Computed values

Within r2SCAN, SrMg3Pd2 (space group P6/mmm) is found to have an average QTAIM charge of Sr of 1.29 e, an average QTAIM charge of Mg of 1.29 e and an average QTAIM charge of Pd of -2.58 e.
Cu1 La2 Ni4 Sb3 (space group P-4m2) was studied in r2SCAN, where its imaginary part of the dielectric constant due to interband transitions at 3 eV equals 8.6 and its imaginary part of the dielectric constant due to interband transitions at 5 eV equals 8.5.
Within r2SCAN, Al1 Au2 Ca1 (space group R-3m) is found to have an average QTAIM charge of Ca of 1.47 e, an average QTAIM charge of Au of -1.58 e and an average QTAIM charge of Al of 1.69 e.
Within r2SCAN, Ca6Ag5 (space group Immm) is found to have a plasma frequency of 3.99 eV, an rms electron group velocity at EF of 4.60 ×10⁵ m/s, a bulk resistivity × electron mean free path of 16.0 ×10⁻¹⁶ Ω m², a minimum plasma energy ħω_p of 3.54 eV, a maximum plasma frequency of 4.60 eV and a ρ × λ (best axis) of 13.5 ×10⁻¹⁶ Ω m².
Ag5 Cu1 Ga4 (space group C2/m) was studied in r2SCAN, where its real part of the dielectric function at 633 nm equals -22 and its imaginary permittivity ε″ at 633 nm equals 23.
CoPtCrO6 (space group C2/c) was studied in HSE06, where its size of the largest magnetic moment inside any cobalt atomic sphere equals 3.06 Bohr magnetons, its size of the largest magnetic moment inside any chromium atomic sphere equals 1.84 Bohr magnetons, its size of the largest magnetic moment inside any oxygen atomic sphere equals 0.30 Bohr magnetons and its size of the largest magnetic moment inside any platinum atomic sphere equals 0.21 Bohr magnetons.
Rb2NaTiF6 (space group Immm) was studied in HSE06, where its calculated direct band gap equals 3.26 eV.
C6H9N3OS (space group P21/c) was studied in r2SCAN+rVV10, where its conduction-band density-of-states effective mass equals 3.5 mₑ, its Nc at 300 K equals 1.7e+20 cm⁻³, its energy difference between the first and second conduction bands equals 0.00 eV, its hole effective mass equals 16 mₑ, its density-of-states mass md* for holes equals 11 mₑ and its effective valence band density of states (300 K) equals 9.4e+20 cm⁻³.
Ga2 In1 Pd2 (space group P-3m1) was studied in r2SCAN, where its resistivity–mean free path product along the worst axis equals 17.2 ×10⁻¹⁶ Ω m².
Ca6 S5 (space group C2/m) was studied in r2SCAN+rVV10, where its elastic constant C46 equals 6.4 GPa.
m-gallium telluride was studied in r2SCAN+rVV10, where its Pugh ratio (K/G) equals 1.59, its longitudinal sound velocity equals 2.85 km s⁻¹, its shear sound velocity equals 1.66 km s⁻¹, its average elastic wave velocity vm equals 1.85 km s⁻¹, its characteristic Debye temperature Θ equals 176 K and its minimum lattice thermal conductivity κ_min equals 0.35 W/(m·K). Experiment gives it a Debye temperature of 158 K (monoclinic).
Li3 N3 Sr1 Tc1 (space group R-3) was studied in r2SCAN, where its Sr NQCC (absolute value) equals 47.7 MHz, its highest ν_NQR(Sr) equals 7.95 MHz, its principal EFG component Vzz at the Tc site equals 3.35 ×10²¹ V/m², its (Vxx − Vyy)/Vzz at the Tc site equals 0.00, its Tc NQCC (absolute value) equals 10.4 MHz and its highest ν_NQR(Tc) equals 1.74 MHz.
Pd7Bi2Te2 (space group C2/m) was studied in r2SCAN, where its number of electrons in occupied 5s states per Te atom equals 1.7, its occupied Te 5s band center relative to the Fermi level equals -12.43 eV, its number of electrons in occupied 5p states per Te atom equals 4.1 and its occupied Te 5p band center relative to the Fermi level equals -4.40 eV.
Within r2SCAN+U, Al1 Fe1 Ir1 O6 (space group P-31c) is found to have a Fe atomic magnetic moment μ(Fe) of 3.99 Bohr magnetons, an Ir atomic magnetic moment μ(Ir) of -1.02 Bohr magnetons and an O atomic magnetic moment μ(O) of -0.12 Bohr magnetons.
Within r2SCAN, Ba(ClO3)2·H2O (space group C2/c) is found to have a bulk modulus B0 of 35 GPa.
Within r2SCAN, Mo2 Nb2 Ta3 (space group R-3m) is found to have a plasma frequency of 6.23 eV, an rms electron group velocity at EF of 5.15 ×10⁵ m/s, a bulk resistivity × electron mean free path of 7.04 ×10⁻¹⁶ Ω m², a minimum plasma energy ħω_p of 6.08 eV, a maximum plasma frequency of 6.30 eV and a ρ × λ (best axis) of 6.91 ×10⁻¹⁶ Ω m².
Rb2Pd3S4 (space group Fmmm) was studied in r2SCAN, where its elastic constant C44 equals 8.1 GPa, its elastic constant C55 equals 7.8 GPa and its elastic constant C66 equals 10.8 GPa.
Ba2 Rh1 Sn6 (space group P-3m1) was studied in r2SCAN, where its real part of the dielectric function at 633 nm equals -1.7 and its imaginary permittivity ε″ at 633 nm equals 22.
Within r2SCAN shifted to the HSE06 gap, Li1 O8 Rh1 S2 (space group C2/m) is found to have a RI (long-wavelength limit) of 1.85, an ion-clamped dielectric constant of 3.41, a n(589 nm) of 1.89, a birefringence Δn at long wavelengths of 0.044, an optical birefringence at 589 nm of 0.055 and a reciprocal dispersive power of 28.
LiBiS2 (space group R-3m) was studied in r2SCAN shifted to the HSE06 gap, where its calculated absorption onset energy minus bandgap equals 0.45 eV, its direct absorption edge (α = 10 μm⁻¹) equals 2.99 eV, its linear absorption coefficient (direct transitions, 589 nm) equals 0.33 per μm and its ideal solar cell efficiency η (thickness L = 0.5 μm, direct absorption) equals 13.8 %.
CaMnCuAs2 (space group I-4m2) was studied in r2SCAN, where its R at λ = 450 nm equals 38 %, its R at λ = 550 nm equals 35 %, its R at λ = 633 nm equals 32 % and its R at λ = 650 nm equals 32 %.
Within r2SCAN+rVV10, Ag1 Br6 K1 Sn1 (space group P-31c) is found to have a number of electrons in occupied 5p states per Sn atom of 1.9, a number of electrons in occupied 4p states per Br atom of 5.4 and an occupied Br 4p band center relative to the valence band maximum of -2.14 eV.
manganese(III) fluoride (MnF3) (space group Pbam) was studied in r2SCAN+U, where its me* equals 0.89 mₑ.
Au1 Pt1 Ti1 (space group P4/nmm) was studied in r2SCAN, where its resistivity–mean free path product along the worst axis equals 24.3 ×10⁻¹⁶ Ω m².